DFT results

a-InGaZnO₄ cooled at a rate of 3 × 10¹² K/s, O atom (neighbours Ga at 1.81 Å (which has 4 O), Zn at 1.89 Å (3 O), Zn at 1.97 Å (4 O); 2.97 Å from the defect) at an O vacancy holding one H (charge +1; as H on metal; the missing O was bonded to 2 Ga and 2 Zn; nearest metals Zn at 1.6 Å, Zn at 2.2 Å, Ga at 2.3 Å, Ga at 2.6 Å and Ga at 3.5 Å) by r2SCAN meta-GGA (remark: not checked against measurements; a learned potential made the glass; without the cell's charged background, about 0.2 eV higher per unit of positive charge; with the core hole its sign may differ) → initial-state O 1s core-level binding energy shift relative to the O average in the defect-free film -0.59 eV, O 1s binding energy shift without final-state effects, relative to the same atom in the absence of the defect -0.94 eV